1. (101) surface of α-cristobalite SiO₂ with 4.9 Q³ silanols/nm², band of the symmetric C-H stretch of CH3 bonded to O (2 modes per cell) at the reacting site after the step O-H* + SiPh(OMe)3 → O-SiPh(OMe)2* + MeOH, 1.6 nm² surface cell: GGA-PBEsol (remark: not checked against measurements; the product may have lower forms; rough, from few k-points) integrated IR absorption intensity per cell, summed over both in-plane polarisations 35 km/mol
2. β-Si3N4(0001) with 6.0 Cl and 6.0 NH per nm², reaction Mo(CO)6 → Mo(CO)5* + CO, 1.50 nm² cell: optB88-vdW//r2SCAN+rVV10 (remark: r2SCAN+rVV10 missed its lab check on barriers) ΔE‡ (from the adsorbed state) 1.50 eV, transition-state energy relative to the separated reactants 1.02 eV
3. electron-induced loss of a singly charged hydrogen cation from gas-phase NiHBr leaving neutral NiBr and 2 free electrons: PBE0-D3(BJ)//ωB97X-D3(BJ) (remark: not checked against measurements) thermodynamic energy threshold E_thr at 0 K 15.95 eV
4. single adatom of Mo on Ta(110) with one quarter of its top-layer sites taken by W: GGA-PBEsol (remark: not checked against measurements; the added element's arrangement is assumed) lowest-barrier direction's hop activation energy 1.197 eV